Computed values

When a neutral Sc vacancy (V$_\text{Sc}$) in InO$_{3}$Sc (R$\bar{3}$, No. 148) (supercell of 40 atoms) is calculated with LDA, the total spin moment per cell is 3 μ_B and the largest atomic spin magnetic moment is 0.524 μ_B.

We ran r2SCAN+rVV10 on neutral Ag on the As site (Ag$_\text{As}$) (next to 6 Ag and 3 Na) in Ag$_{6}$As$_{4}$Na$_{3}$P$_{2}$Sc$_{3}$ (P321, No. 150) (supercell of 36 atoms) (remark: doubtful: the moment doesn't fit the electron count, so bands are partly filled on this k-mesh) and found that its computed energy gap between occupied and unoccupied states is 0.000 eV.

We ran PBE on CN$_{3}$Ti$_{4}$ (110) (P4/mmm, No. 123) (10.7 Å thick film) and found that its surface formation energy is 1.34 J/m^2.

When the (111) surface of AgCo3 (Pm-3m) (8.5 Å film) is calculated with PBE, the electronic DOS in a window of about ±0.2 eV centered on the Fermi energy is 1.009 states/eV per atom, the spin polarisation of the electronic states near the Fermi level is -71.25 % and the largest atomic spin magnetic moment is 1.837 μ_B.

When Al$_{6}$TiW (010) (C2/m, No. 12) (3.8 Å thick film) is calculated with PBE, the work function φ is 4.30 eV.

We ran HSE06 on the (010) surface of CdSb (Pbca) (8.3 Å film) and found that its ionization energy is 4.85 eV.

We ran PBE on TiZrSnSiO8 (P-1) (remark: doubtful) and found that its electron effective mass m* is 2.01 m_e.

When a Fe dopant on a Co site (Fe$_\text{Co}$) in CoNi$_{2}$S$_{4}$ (I4$_{1}$/amd, No. 141) (1 out of 4) is calculated with PBE (remark: doubtful), the cell length a is 6.640 Å, the c lattice constant is 9.376 Å, the average of the 4 shortest interatomic distances from the doping site is 2.108 Å and the relative change in volume per atom is -0.080 %.

When a two-dimensional crystal of ordered GaSe$_{0.5}$S$_{0.5}$ (C2/m, No. 12) (2 layers thick) is calculated with LDA, the ionization energy is 5.84 eV.

We ran PBEsol on PtSi$_{2}$Ti (100) (Pmn2$_{1}$, No. 31) (3.6 Å thick film) and found that its electronic DOS in a window of about ±0.2 eV centered on the Fermi energy is 0.792 states/eV per atom.

When a neutral Se vacancy (site 2 of 4) in In3GaSe4 (P3m1) (32-atom cell, from the pure elements) is calculated with revPBE+D3(BJ) (remark: doubtful: it includes the strain energy of another functional's geometry), the defect formation enthalpy ΔH$_{f}$ is 2.26 eV.

When the (100) surface plane of NiSi$_{2}$ (nickel disilicide) (I4/mcm, No. 140) (5.5 Å thick film) is calculated with r²SCAN, the work function φ is 4.91 eV. In the lab, NiSi2 (Fm-3m) shows a work function of 5.03 eV.

We ran HSE06@PBE on C$_{2}$HfSi (11$\bar{2}$0) (R3m, No. 160) (9.9 Å thick film) and found that its computed E$_{gap}$ is 1.50 eV.

We ran PBEsol on a neutral S vacancy (V$_\text{S}$) (next to 3 Ga and 1 Li) in LiGaS$_{2}$ (lithium gallium sulfide) (Pmn2$_{1}$, No. 31) (32-atom simulation cell, with respect to the elemental phases) and found that its defect formation enthalpy ΔH$_{f}$ is 2.90 eV.

We ran PBE+D4 on Au$_{3}$Bi (100) (Pmmn, No. 59) (11.6 Å thick film) (remark: doubtful) and found that its electronic DOS in a window of about ±0.2 eV centered on the Fermi energy is 0.364 states/eV per atom.

We ran PBE+D3(BJ) on a two-dimensional crystal of t-barium tin tetrafluoride (2 layers thick) and found that its mean NN distance is 2.346 Å and its out-of-plane distance between the outermost atoms is 19.06 Å.

When Ge$_{3}$N$_{8}$SiSn$_{2}$ (Pm, No. 6) is calculated with r²SCAN, the V/N is 13.3 Å³ per atom.

When rutile vanadium(IV) oxide (P4$_{2}$/mnm, No. 136) is calculated with PBE, the electronic DOS in a window of about ±0.2 eV centered on the Fermi energy is 0.478 states/eV per atom, the spin polarisation of the electronic states near the Fermi level is 97.18 % and the largest atomic spin magnetic moment is 1.016 μ_B.

When AsNbPTa (010) (Imm2, No. 44) (5.1 Å thick film) is calculated with PBEsol, the electronic DOS in a window of about ±0.2 eV centered on the Fermi energy is 0.990 states/eV per atom.

When ordered In$_{0.75}$Ga$_{0.25}$N (Pm, No. 6) is calculated with PBE, the bulk modulus is 130 GPa.

When Al$_{3}$As$_{2}$P (Cc, No. 9) is calculated with SCAN (remark: doubtful: it includes the strain energy of another functional's geometry), the E$_{form}$ is -0.66 eV/atom.

When cubic GaS$_{8}$V$_{4}$ (001) (14.6 Å thick film) is calculated with r²SCAN, the net spin moment is 0.38 μB/atom.

We ran PBE on an O dopant on a N site (O$_\text{N}$) (site 2 of 2) in C$_{2}$Hf$_{5}$N$_{3}$ (C2/m, No. 12) (1 out of 9) and found that its cell length a is 5.625 Å, its unit-cell parameter b is 3.246 Å, its c lattice constant is 13.35 Å, its average of the 6 shortest interatomic distances from the doping site is 2.378 Å and its relative change in volume per atom is 0.221 %.

We ran r²SCAN on ScTaO4 (I-4m2) and found that its computed largest E$_{g}$ near the Fermi energy is 3.206 eV and its computed energy gap between occupied and unoccupied states is 3.206 eV.